Calculated properties

Pt (111) deposited on LiF (001)
functional: r2SCAN+rVV10 with HSE06 band edges
barrier height ΦBn: 7.50 eV

cubic SiGe (110)/rhombohedral LaAlO3 (10-14) heterointerface
functional: r2SCAN+rVV10 with HSE06 band edges
valence band offset Ev(SiGe) − Ev(LaAlO3): 4.91 eV
conduction band offset Ec(SiGe) − Ec(LaAlO3): 0.671 eV

CaPtGa (P213), partner: sapphire(0001), face: (1 1 1)
functional: r2SCAN+rVV10
r2SCAN+rVV10 work of adhesion Wad with α-Al₂O₃(0001): 2.44 J/m2

SnBaS3 (P21/c)
functional: HSE06 hybrid DFT
computed bandgap: 3.15 eV